* hexagonal BN, substitutional Al impurity at the B site next to a substitutional O impurity at the N site, at the measured lattice, charge -1, atom: B with 2 N at 1.42 to 1.44 Å and 1 O at 1.43 Å, 1.4 Å from the defect: r2SCAN ΔSCF (remark: such values missed their lab check, which had only other elements) initial-state component of the boron 1s XPS chemical shift, referenced to the defect-free host 0.59 eV